Formula & Symmetry & System & Functional & Result \\
\hline
In$_2$Zn$_2$MgSe$_6$ & P1, triclinic & (100) in-plane biaxial strain of +1% & MACE-MPA-0 (machine-learned potential) & strain energy per atom 1.040 meV atom⁻¹; average in-plane stress (σ$_{xx}$ + σ$_{yy}$)/2 (tensile > 0) 0.598 GPa \\
Ag$_2$Sc$_3$Mg & P4/mmm, tetragonal & - & HSE & electronic DOS in a window of about ±0.2 eV centered on the Fermi energy 0.591 states/eV per atom; Voigt–Reuss–Hill shear modulus 34.59 GPa; VRH Young's modulus 88.42 GPa; elastic stiffness coefficient c$_{11}$ 104.3 GPa; elastic stiffness coefficient c$_{12}$ 54.38 GPa; elastic stiffness coefficient c$_{13}$ 54.93 GPa \\